First-principles data

Compound & System & Method & Remark & Activation energy Ea (reference: reactants adsorbed separately) [eV] \\
\hline
reaction TiBr4* + H* → TiBr3* + HBr* on Si/Ti-terminated C54-TiSi2(131) (axes a < b < c) & - & RPBE//rev-vdW-DF2 & probably too high; only an estimate, as no saddle converged & 0.91 \\
reaction MoCp2Cl2* + Al(CH3)3* → MoCp2Cl* + Al(CH3)3Cl* on Mo(110) & - & RPBE//rev-vdW-DF2 & the barrier may be far too high, as the path may not begin at the reactant's lowest pose; DFT didn't follow the whole path & 0.82 \\
reaction Ir(C2H4)2(Cp)* + O* → Ir(cyclo[CCHCHCHCH])(C2H4)2* + OH* on Ir(111) & - & r²SCAN+rVV10//rev-vdW-DF2 & the same calculation in rev-vdW-DF2 missed its lab check; a lower path, on which other bonds change too, may exist & 0.69 \\
surface reaction (CH3)3CN* + O* ⟶ CH3C(CH2)(CH3)N* + OH* on the W(110) slab & - & optB88-vdW//rev-vdW-DF2 & the same calculation in rev-vdW-DF2 missed its lab check & 1.70 \\
the reaction C2H4* + O* → CH2CH* + OH* on Ru(10-11) & - & rev-vdW-DF2 & this method missed its lab check & 1.13 \\
the reaction Ni(dmap)2* + H* → Ni(dmap)* + Hdmap* on Si-terminated NiSi2(111) & Hdmap: 1-dimethylamino-2-propanol, dmap: 1-dimethylamino-2-propoxide & RPBE//rev-vdW-DF2 & the path may rise further; only an estimate, as no saddle converged & 1.45 \\
surface reaction RhF6* + Al* ⟶ RhF5* + AlF* on the Rh(111) slab & - & rev-vdW-DF2 & this method missed its lab check; the barrier may be too low, as DFT didn't follow the whole path; a lower minimum lies just before the saddle & 0.16 \\
the reaction H2* + Cl* → HCl* + H* on Co/Si-terminated CoSi2(110) & - & optB88-vdW//rev-vdW-DF2 & the same calculation in rev-vdW-DF2 missed its lab check & 1.17 \\
surface reaction CH3CH(CH3)NC(CH3)O* + O* ⟶ CH3CH(CH2)NC(CH3)O* + OH* on the Co(0001) slab & - & rev-vdW-DF2 & this method missed its lab check & 1.47 \\
reaction Si3H8* + F* → SiH3SiH2SiH2* + HF* on Si-terminated Mo3Si(110) & - & r²SCAN+rVV10//rev-vdW-DF2 & the same calculation in rev-vdW-DF2 missed its lab check & 1.76 \\
reaction Ni(CH2CHCH2)* + H* → Ni* + CH3CHCH2* on Ni-terminated δ-Ni2Si(100) (axes b < a < c) & - & RPBE//rev-vdW-DF2 & the saddle is only one stage's, and another may be higher; DFT didn't follow the whole path & 0.47 \\
reaction NH* + O* → OH* + N* on N/Ti-terminated TiN(100) & - & optB88-vdW//rev-vdW-DF2 & the same calculation in rev-vdW-DF2 missed its lab check & 1.38 \\